DFT results

[VASP (PBEsol with hybrid band edges)] WS2 (dopant: Nb, doping density: 10^20.27/cm³, growth: 1100 °C at anion share 0.8) (remark: in holes, at the solubility limit): log10 of the doping limit in cm⁻³ = 20.50
[GGA-PBE] CrB-type niobium monoboride: ρ = 7.51 g/cm3, formation energy with respect to competing phases = -45 meV per atom, cohesive energy = 7.42 eV atom⁻¹, density of states at the Fermi level = 0.25 per eV per atom; vs expt.: density = 7.5 g/cm³ (theoretical (X-ray) density)